When a (100)-oriented surface of HfGeO₄ (hafnium germanate) (Cmmm) (film thickness 13.2 Å) is calculated with PW91, the electron affinity is 6.87 eV.